Formula  Space group  Functional  Remark  ω_max(Γ) [1/cm]
K4Au4Se2TeS  Imm2  PBEsol  without LO-TO splitting  331